Simulation summary

Compound & System & Theory & Remark & ¹⁷O quadrupolar coupling constant C_Q [MHz] \\
\hline
amorphous-phase InGaZnO$_{4}$ & O atom (bonded to 2 In and 2 Ga at 1.85 to 2.43 Å), non-defective cell, melt-quench realization 6 & r2SCAN with semicore states & such values missed their lab check; a learned potential made the glass & 3.35 \\